Calculated properties

(112̄0) hexagonal RuB surface in #187, 9.9 Å thick by r²SCAN → ⟨dNN⟩ 2.113 Å, film thickness (nucleus to nucleus) 8.485 Å, smallest interatomic separation 2.018 Å
Sr2Pd2Ag in P4/mbm, (100) surface, 7.4 Å film by r²SCAN → ⟨dNN⟩ 2.828 Å, film thickness (nucleus to nucleus) 6.513 Å, smallest interatomic separation 2.669 Å